Computed values

1. zinc-blende GaP [F-43m], vacancy of Ga next to a vacancy of P, charge +1, spin 1/2, about Cs symmetry, nucleus: Ga with 4 P at 2.35 to 2.38 Å, 2.35 Å from the atom with the most spin: HSE06 spin density integrated over the atom's Voronoi cell 0.005 electrons, l = 0 projected spin population in the atom's PAW sphere -0.004 electrons, local p-channel spin population (PAW-sphere projection) -0.005 electrons, d-projected spin magnetization within the atom's PAW sphere 0.009 electrons
2. 3C-CSi [F-43m], V_C–H_i complex, 3C polytype, charge 0, spin 1/2, about C2v symmetry, nucleus: C with 4 Si at 1.88 to 1.89 Å, 4.7 Å from the atom with the most spin, mean of 2 alike: r2SCAN on HSE06 geometries spin density integrated over the atom's Voronoi cell 0.012 electrons